Simulation summary

With r2SCAN+rVV10, we obtain for the rhombohedral perovskite LaCuO3(01-12)/monoclinic As2Te3(001) interface (remark: this method failed a lab check: work of separation) a W_sep of 1.89 J/m^2.
Calculations on a RuAl(110) coating on Nb-terminated NbB2(0001) with r2SCAN+rVV10 yield a W_sep of 5.22 J/m^2, an adhesion work (no more than twice the surface energy of the metal) of 5.22 J/m^2, a contact angle of 21 degrees and an equilibrium interface separation d_eq of 2.26 Å.